{"compound": "wurtzite GaAs", "system": "uniaxially strained by +1.5% along [0001], zero transverse strain", "method": "HSE06@PBE", "calculated smallest direct gap [eV]": 0.918, "measured": "unstrained GaAs (zincblende, F-43m): band gap 1.4 eV"}
{"compound": "ZrSi3O8", "space_group": "Cmmm, #65", "method": "r2SCAN+rVV10", "volume [Å³/atom]": 9.0}
{"compound": "intermetallic FeCo9", "space_group": "P-6m2, #187", "method": "PBEsol", "density of states within about 0.2 eV of the Fermi level [states/eV per atom]": 0.935, "spin polarisation near the Fermi level [%]": -62.05, "largest spin moment on one atom [μB]": 2.441}
{"compound": "indium gallium aluminum nitride (InGaAl2N4)", "space_group": "Pm, #6", "system": "-1% biaxial strain parallel to (001)", "method": "PET-OMat-S (machine-learned potential)", "energy relative to the unstrained cell [meV/atom]": 2.516, "mean in-plane stress, positive in tension [GPa]": -3.348}
{"compound": "KNa2LiO2", "space_group": "I4mm", "method": "PBEsol", "density [g/cm³]": 2.105, "mean distance to the nearest neighbour [Å]": 2.122, "lattice constant a [Å]": 4.152, "lattice constant c [Å]": 11.35, "mean distance from the Li site to its 2 nearest neighbours [Å]": 1.744}
{"compound": "CdZn5O6", "space_group": "P3m1", "method": "PBEsol", "bulk modulus [GPa]": 135}
{"compound": "tungsten rhenium oxide (WReO6)", "space_group": "P4/mmm, #123", "system": "-3.6% biaxial strain parallel to (001)", "method": "r²SCAN", "density of states within about 0.2 eV of the Fermi level [states/eV per atom]": 0.160}
{"compound": "half-Heusler ScNiBi", "system": "-2.4% biaxial strain parallel to (001)", "method": "SevenNet-0 (machine-learned potential)", "volume [Å³/atom]": 19.9}
{"compound": "KLaNbRuO6", "space_group": "F-43m", "system": "+3% uniaxial strain along [111], other dimensions held", "method": "SevenNet-l3i5 (machine-learned potential)", "energy relative to the unstrained cell [meV/atom]": -2.923, "uniaxial stress, positive in tension [GPa]": 2.985}
{"compound": "GeSc2Se2Te2", "space_group": "Imm2", "method": "r²SCAN", "mean electron effective mass [m_e]": 0.48}
{"compound": "rutile-type CaBr2", "system": "under an applied pressure of 1 GPa", "method": "GLLB-SC", "hole mass (harmonic mean over directions) [m_e]": 1.798}
{"compound": "Pd5Ge2Si3", "space_group": "C2/m", "system": "at 4 GPa", "method": "r2SCAN+SOC", "calculated band gap [eV]": 0.00}